{"formula": "cubic Ba3WO6", "sg": "Fm-3m", "case": "gap: G0W0, wavelength: 450, height: 90", "xc": "MPB, on r2SCAN with the gap of G0W0@r2SCAN", "min. pitch of two adjacent waveguides operating at 450 nm [nm]": 786}